Computed values

Formula  Symmetry  Method  Result
Bi$_{2}$OS$_{2}$  C2/m, monoclinic  r2SCAN+rVV10  elastic constant (C46) -8.5 GPa
Zr$_{3}$O$_{3}$N$_{2}$  Cm, monoclinic  r2SCAN + spin-orbit coupling  valence spin splitting 26 meV; conduction spin splitting 0.00 meV